{"formula": "a-HfO2 slab with 6.7 surface OH per nm²", "case": "reaction O-H* + Hf(NMe2)4 → O-Hf(NMe2)3* + HNMe2 (Hf(NMe2)4 = tetrakis(dimethylamido)hafnium) at a full inhibitor layer of isopropanol (bound by iPrOH + OH* → C3H7O* + H2O; 5.0 per nm²), less one molecule per cell,, A = 1.19 nm² per cell", "xc": "r2SCAN+rVV10", "remark": "not checked against measurements; one patch of a glass that a learned potential made", "apparent barrier (transition state vs. separated reactants) [eV]": 1.68, "ETS − EIS, with the adsorbed state as initial state (IS) [eV]": 2.40, "transition-state energy difference between the inhibited and uninhibited surfaces (inhibited − uninhibited, each at its best site) [eV]": 3.73, "final-state energy with products adsorbed, relative to reactants at infinite separation [eV]": 0.97, "net reaction energy with reactants and products at infinite separation [eV]": 0.87}
{"formula": "bare ruthenium(0001)", "case": "reaction Hf(NMe2)4 → C8H23HfN4* + H* (by C-H scission; Hf(NMe2)4 = tetrakis(dimethylamido)hafnium) at a full inhibitor layer of CF3C2H4SH (bound by CF3C2H4SH → C3H4SF3* + ½ H2; 5.7 per nm²), less one molecule per cell,, A = 1.57 nm² per cell", "xc": "r2SCAN+rVV10", "remark": "not checked against measurements; an unconfirmed saddle; the reference layer relaxed to a lower form", "apparent barrier (transition state vs. separated reactants) [eV]": 1.13, "ETS − EIS, with the adsorbed state as initial state (IS) [eV]": 1.70, "transition-state energy difference between the inhibited and uninhibited surfaces (inhibited − uninhibited, each at its best site) [eV]": 4.70}
{"formula": "bare cubic TaN(100), distorted", "case": "reaction MoO2Cl2 → MoOCl2* + O* at a full inhibitor layer of aniline (bound by aniline → C6H6N* + ½ H2; 3.9 per nm²), 1.54 nm² cell", "xc": "optB88-vdW//r2SCAN+rVV10", "remark": "not checked against measurements; from a constrained structure, not a true saddle; its electronic state is in doubt; other bonds change too; the ideal slab's distortion is peculiar to this cell", "apparent barrier (transition state vs. separated reactants) [eV]": -0.91, "transition-state energy difference between the inhibited and uninhibited surfaces (inhibited − uninhibited, each at its best site) [eV]": 3.90}
{"formula": "bare copper(111)", "case": "reaction Ru(acac)2(CO)2 → Ru(acac)(CO)2* + acac* (Ru(acac)2(CO)2 = bis(acetylacetonato)dicarbonylruthenium), A = 1.48 nm² per cell", "xc": "RPBE//r2SCAN+rVV10", "remark": "r2SCAN+rVV10 missed its lab check on barriers; a higher saddle may lie on the way", "apparent barrier (transition state vs. separated reactants) [eV]": 1.85}
{"formula": "amorphous MoO3 with 4.1 × 10¹⁴ OH/cm² (model of Mo native oxide)", "case": "reaction Ru(tmm)(CO)3 → Ru(tmm)(CO)2* + CO (Ru(tmm)(CO)3 = tricarbonyl(trimethylenemethane)ruthenium) at a full inhibitor layer of butylphosphonic acid (bound by BuPO3H2 + OH* → PC4H10O3* + H2O; 3.4 per nm²), less one molecule per cell,, A = 1.46 nm² per cell", "xc": "HSE06-D3(BJ)//r2SCAN+rVV10", "remark": "not checked against measurements; a structure isn't fully relaxed; from a constrained structure, not a true saddle; one patch of a glass that a learned potential made; the reference layer relaxed to a lower form", "apparent barrier (transition state vs. separated reactants) [eV]": 1.89, "ETS − EIS, with the adsorbed state as initial state (IS) [eV]": 2.49, "transition-state energy difference between the inhibited and uninhibited surfaces (inhibited − uninhibited, each at its best site) [eV]": 0.86}
{"formula": "clean TiN(100)", "case": "reaction WOCl4 → WOCl3* + Cl* at a full inhibitor layer of butanethiol (bound by BuSH → C4H9S* + ½ H2; 5.6 per nm²), less one molecule per cell,, A = 1.78 nm² per cell", "xc": "r2SCAN+rVV10", "remark": "not checked against measurements; other bonds change too; the inhibitors move aside, over an unknown barrier; the reference layer relaxed to a lower form; the top may be a constrained point on the way into the layer", "apparent barrier (transition state vs. separated reactants) [eV]": -0.20, "transition-state energy difference between the inhibited and uninhibited surfaces (inhibited − uninhibited, each at its best site) [eV]": 4.18}
{"formula": "Al2O3 (amorphous, 7.2 surface F per nm²)", "case": "reaction Hf(OtBu)4 → Hf(OtBu)3* + OtBu* (Hf(OtBu)4 = tetrakis(tert-butoxo)hafnium), A = 2.22 nm² per cell", "xc": "ωB97M-V//r2SCAN+rVV10", "remark": "r2SCAN+rVV10 missed its lab check on barriers; a higher saddle may lie on the way; an unconfirmed saddle; one patch of a glass that a learned potential made; the slab has a lower form", "apparent barrier (transition state vs. separated reactants) [eV]": -2.74}
{"formula": "bare tungsten(110)", "case": "reaction Al(iBu)3 → Al(iBu)2* + iBu* (Al(iBu)3 = triisobutylaluminium) at a full inhibitor layer of aniline (bound by aniline → C6H6N* + ½ H2; 2.7 per nm²), less one molecule per cell,, A = 1.48 nm² per cell", "xc": "rev-vdW-DF2//r2SCAN+rVV10", "remark": "not checked against measurements; from a constrained structure, not a true saddle", "apparent barrier (transition state vs. separated reactants) [eV]": -0.85, "ETS − EIS, with the adsorbed state as initial state (IS) [eV]": 0.71, "transition-state energy difference between the inhibited and uninhibited surfaces (inhibited − uninhibited, each at its best site) [eV]": 1.74}